crystal  symmetry  case  theory  remark  ionization energy [eV]  experiment
Cr2Si2Te5S  -  two-dimensional structure  WC  doubtful  5.21  -
ordered Hf0.5Ti0.5O2 (100) surface  I-4m2  3.9 Å film  rSCAN  -  7.57  -
alpha-quartz germanium dioxide (0001) surface  P3121  13.4 Å film  PBE+D3(BJ)  -  8.34  -
Ge2BiSb3Te8  Pm  two-dimensional structure, 1 layer  HSE06@PBE  doubtful  5.32  -
chalcopyrite-type zinc tin antimonide (110) surface  -  9.0 Å film  DFT-HSE06  -  4.88  -
Al5GaAs6 (10-10) surface  P31m  18.2 Å film  DFT-PBEsol  -  5.24  -
tin dioxide (100) surface  I-4  10.0 Å film  DFT-PBE  -  7.93  SnO2 (P42/mnm): ionisation energy 7.9 eV
boron nitride  P-6m2  two-dimensional structure, 2 layers  MS2  doubtful  5.94  -
InGa2AlS6  Cm  two-dimensional structure, 1 layer  HSE06@PBE  doubtful  6.81  -
ordered HgSe0.5Te0.5 (11-20) surface  R3m  4.6 Å film  RPBE  -  4.96  -
stishovite (SiO2)  P42/mnm  (110) surface, 14.8 Å film  DFT-PBEsol  -  7.91  SiO2 (amorphous): ionisation energy 9.4 eV
gallium selenide  -  Ga_Se[0] center in a sheet, 32-atom cell  DFT-PBEsol  doubtful  4.79  -
rocksalt barium sulfide (110) surface  Fm-3m  11.4 Å film  PBE+D3(BJ)  -  3.72  BaS (cubic, Fm-3m): ionisation energy 4.9 eV (298 K, photoelectric threshold)
alpha-PbF2  Pnma  (010) surface, 3.9 Å film  DFT (LDA)  -  7.12  -
InGaAl2N4 (100) surface  I-4  6.8 Å film  DFT (LDA)  -  4.99  -
ordered Ge0.5Sn0.5O2 (001) surface  P21/c  7.7 Å film  HSE06@PBE  -  8.63  -
monoclinic zirconia (001) surface  P21/c  10.6 Å film  DFT-PBE  doubtful: the cells may differ in a second way, such as a distortion that only some of them made, so their differences needn't come from the stated change  7.11  -
cubic gallium nitride (110) surface  -  8.0 Å film  LAK  -  5.99  GaN (P63mc): ionisation energy 7.5 eV (p-type; sum of electron affinity and band gap)
alumina (11-20) surface  R3m  10.6 Å film  HSE06@PBE  -  8.05  -
ordered In0.5Al0.5N (11-20) surface  P3m1  6.6 Å film  DFT-PBEsol  -  5.52  -
BiSbTe3  R3m  two-dimensional structure, 1 layer  DFT (LDA)  -  5.27  -
tantalum pentoxide (010) surface  Cmmm  13.0 Å film  HSE06@PBE  -  6.82  -
ordered GaAs0.5P0.5 (010) surface  Cm  11.7 Å film  rSCAN  -  5.48  -
Hf2Sn2Se3S5  Cm  two-dimensional structure, 2 layers  HSEsol  doubtful  6.74  -